Within PBEsol (partly with r2SCAN force constants) + T-matrix and Boltzmann transport, As on Zn's site in wurtzite ZnO (P63mc) (charge +3, no free-carrier scattering, 1e20 defects/cm³) (remark: the same calculation in r2SCAN missed its lab check on dopants that give free carriers; the defect's scattering is probably a little low; the longest shear waves are probably too slow) is found to have a mean inverse phonon lifetime at 0.5 THz from defect-induced force-constant changes alone of 0.051 ns⁻¹ and a mean inverse phonon lifetime at 1 THz from defect-induced force-constant changes alone of 0.76 ns⁻¹.

Within r2SCAN-D4/SMD//B3LYP-D4 with no outer waters, the aqueous conversion of [VF3(OH)(H2O)2] (distorted octahedral, doublet) to [VF3(OH)(H2O)] (trigonal bipyramidal, doublet) (liquid water as the balancing species) (remark: not checked against measurements) is found to have a standard-state Gibbs free energy change (25 °C) of 16.1 kJ mol⁻¹.